Simulation summary

We ran r2SCAN on Heusler Co2MnSb [Fm-3m] and found that its highest phonon frequency is 270 cm-1, its mean phonon frequency is 193 cm-1, its Debye temperature of the mean phonon frequency is 369 K, its widest phonon gap is 0 cm-1, its zero point energy is 35.8 meV/atom and its isochoric specific heat at 298 K is 0.314 J/(g K).

We ran r2SCAN on ZnCo2Te4 [Fd-3m] (remark: may be too low, without LO-TO splitting) and found that its highest phonon frequency is 263 cm-1.

We ran r2SCAN+U on Bi$_{2}$CoO$_{6}$Zn [R3] (remark: may be too low, without LO-TO splitting) and found that its highest phonon frequency is 608 cm-1.

When Ba$_{3}$O$_{5}$Si [I4/mcm] is calculated with r2SCAN, the highest phonon frequency is 955 cm-1, the highest longitudinal phonon frequency at gamma is 953 cm-1, the mean phonon frequency is 307 cm-1, the Debye temperature of the mean phonon frequency is 590 K, the widest phonon gap is 298 cm-1 and the zero point energy is 57.2 meV/atom.

We ran r2SCAN on AlB$_{6}$O$_{18}$ScSr$_{6}$ [R-3] and found that its highest phonon frequency is 1376 cm-1, its highest longitudinal phonon frequency at gamma is 1359 cm-1, its mean phonon frequency is 489 cm-1, its Debye temperature of the mean phonon frequency is 937 K, its widest phonon gap is 261 cm-1 and its zero point energy is 90.9 meV/atom.

When Al$_{3}$B$_{4}$EuO$_{12}$ [C2] is calculated with r2SCAN, the highest phonon frequency is 1472 cm-1, the highest longitudinal phonon frequency at gamma is 1472 cm-1, the mean phonon frequency is 577 cm-1, the Debye temperature of the mean phonon frequency is 1108 K, the widest phonon gap is 168 cm-1 and the zero point energy is 107.4 meV/atom.

We ran r2SCAN on BaGe$_{3}$O$_{10}$Y$_{2}$ [P2$_{1}$/m] and found that its highest phonon frequency is 868 cm-1, its highest longitudinal phonon frequency at gamma is 868 cm-1, its mean phonon frequency is 365 cm-1, its Debye temperature of the mean phonon frequency is 700 K, its widest phonon gap is 163 cm-1 and its zero point energy is 67.9 meV/atom.

We ran r2SCAN on LaMg$_{2}$Pd [Cmcm] and found that its highest phonon frequency is 253 cm-1, its mean phonon frequency is 146 cm-1, its Debye temperature of the mean phonon frequency is 281 K, its widest phonon gap is 54 cm-1, its zero point energy is 27.2 meV/atom and its isochoric specific heat at 298 K is 0.323 J/(g K).

We ran r2SCAN+rVV10 on PS$_{2}$ScSe$_{2}$ [P-1] and found that its highest phonon frequency is 556 cm-1, its highest longitudinal phonon frequency at gamma is 555 cm-1, its mean phonon frequency is 229 cm-1, its Debye temperature of the mean phonon frequency is 439 K, its widest phonon gap is 119 cm-1 and its zero point energy is 42.6 meV/atom.

We ran r2SCAN+rVV10 on HgI$_{3}$K [Pna2$_{1}$] and found that its highest phonon frequency is 154 cm-1, its highest longitudinal phonon frequency at gamma is 154 cm-1, its mean phonon frequency is 71 cm-1, its Debye temperature of the mean phonon frequency is 137 K, its widest phonon gap is 17 cm-1 and its zero point energy is 13.2 meV/atom.

We ran r2SCAN+rVV10 on Mg(ClO$_{3}$)$_{2}$·2H$_{2}$O [P2$_{1}$/c] and found that its highest phonon frequency is 3647 cm-1, its highest longitudinal phonon frequency at gamma is 3647 cm-1, its mean phonon frequency is 763 cm-1, its Debye temperature of the mean phonon frequency is 1463 K, its widest phonon gap is 1820 cm-1 and its zero point energy is 141.8 meV/atom.

When hcp Ag [P6$_{3}$/mmc] is calculated with r2SCAN, the highest phonon frequency is 163 cm-1, the mean phonon frequency is 105 cm-1, the Debye temperature of the mean phonon frequency is 202 K, the widest phonon gap is 0 cm-1, the zero point energy is 19.6 meV/atom and the isochoric specific heat at 298 K is 0.226 J/(g K). Measurements on Ag (fcc, Fm-3m) find a Debye temperature of 215 K.

When AcHS [P6$_{3}$/mmc] is calculated with r2SCAN, the highest phonon frequency is 1170 cm-1, the highest longitudinal phonon frequency at gamma is 1170 cm-1, the mean phonon frequency is 409 cm-1, the Debye temperature of the mean phonon frequency is 784 K, the widest phonon gap is 339 cm-1 and the zero point energy is 76.0 meV/atom.

We ran r2SCAN on I$_{6}$O$_{18}$Rb$_{2}$Sn [R-3] and found that its highest phonon frequency is 834 cm-1, its highest longitudinal phonon frequency at gamma is 834 cm-1, its mean phonon frequency is 328 cm-1, its Debye temperature of the mean phonon frequency is 629 K, its widest phonon gap is 186 cm-1 and its zero point energy is 60.9 meV/atom.

We ran r2SCAN on Y2RhSi2 [C2/m] and found that its highest phonon frequency is 375 cm-1, its mean phonon frequency is 198 cm-1, its Debye temperature of the mean phonon frequency is 381 K, its widest phonon gap is 47 cm-1, its zero point energy is 36.9 meV/atom and its isochoric specific heat at 298 K is 0.340 J/(g K).

When Lu$_{2}$O$_{3}$ [R-3c] is calculated with r2SCAN, the highest phonon frequency is 616 cm-1, the mean phonon frequency is 305 cm-1, the Debye temperature of the mean phonon frequency is 584 K, the widest phonon gap is 37 cm-1, the zero point energy is 56.7 meV/atom and the isochoric specific heat at 298 K is 0.255 J/(g K). Experimentally, Lu2O3 (Mn2O3 type, Ia-3) has a Debye temperature of 376.1 K (polycrystal, 293 K, from elastic constants, 96% dense).

We ran r2SCAN+rVV10 on In$_{2}$MgS$_{4}$ [I-42m] and found that its highest phonon frequency is 382 cm-1, its highest longitudinal phonon frequency at gamma is 382 cm-1, its mean phonon frequency is 213 cm-1, its Debye temperature of the mean phonon frequency is 409 K, its widest phonon gap is 25 cm-1 and its zero point energy is 39.6 meV/atom.

We ran r2SCAN on fergusonite NbO$_{4}$Tm and found that its highest phonon frequency is 847 cm-1, its highest longitudinal phonon frequency at gamma is 846 cm-1, its mean phonon frequency is 367 cm-1, its Debye temperature of the mean phonon frequency is 704 K, its widest phonon gap is 26 cm-1 and its zero point energy is 68.2 meV/atom.

We ran r2SCAN+rVV10 on monoclinic As$_{2}$Se$_{3}$ and found that its highest phonon frequency is 282 cm-1, its mean phonon frequency is 146 cm-1, its Debye temperature of the mean phonon frequency is 280 K, its widest phonon gap is 46 cm-1, its zero point energy is 27.2 meV/atom and its isochoric specific heat at 298 K is 0.306 J/(g K). Measurements on As2Se3 (amorphous) find a Debye temperature of 350 K (calorimetric, glass, from Cp-T curves up to Tg, ±50 K, heat capacity curves).

When Al$_{2}$O$_{4}$Sr [P6$_{3}$] is calculated with r2SCAN, the highest phonon frequency is 934 cm-1, the highest longitudinal phonon frequency at gamma is 934 cm-1, the mean phonon frequency is 425 cm-1, the Debye temperature of the mean phonon frequency is 815 K, the widest phonon gap is 24 cm-1 and the zero point energy is 79.0 meV/atom.

We ran r2SCAN+rVV10 on ordered RhTeI$_{0.5}$Br$_{0.5}$ [Cm] and found that its highest phonon frequency is 237 cm-1, its highest longitudinal phonon frequency at gamma is 235 cm-1, its mean phonon frequency is 138 cm-1, its Debye temperature of the mean phonon frequency is 265 K, its widest phonon gap is 36 cm-1 and its zero point energy is 25.7 meV/atom.

When smithsonite (CO$_{3}$Zn) [R-3c] is calculated with r2SCAN, the highest phonon frequency is 1576 cm-1, the highest longitudinal phonon frequency at gamma is 1576 cm-1, the mean phonon frequency is 561 cm-1, the Debye temperature of the mean phonon frequency is 1077 K, the widest phonon gap is 307 cm-1 and the zero point energy is 104.4 meV/atom.

When GaMn [R-3m] is calculated with r2SCAN, the highest phonon frequency is 276 cm-1, the mean phonon frequency is 164 cm-1, the Debye temperature of the mean phonon frequency is 316 K, the widest phonon gap is 0 cm-1, the zero point energy is 30.6 meV/atom and the isochoric specific heat at 298 K is 0.378 J/(g K).

We ran r2SCAN+rVV10 on F$_{10}$SrTe$_{2}$ [C2/c] and found that its highest phonon frequency is 634 cm-1, its highest longitudinal phonon frequency at gamma is 634 cm-1, its mean phonon frequency is 263 cm-1, its Debye temperature of the mean phonon frequency is 504 K, its widest phonon gap is 33 cm-1 and its zero point energy is 48.9 meV/atom.